Calculated properties

We ran a fit to the RPA's screening (on r2SCAN's bands) on Hg2Cd3TeS4 (#119) and found that its reciprocal screening length is 1.18 Å⁻¹.

When MnGaO3 (#73) is calculated with r²SCAN, the shear elastic modulus is 89 GPa and the modulus of elasticity is 233 GPa.